First-principles data

Within DFT (PBE), ZrTiO4 (space group I-4m2) is found to have a mixing enthalpy with respect to I41/amd TiO2 and I41/amd ZrO2 of 28.38 meV/atom.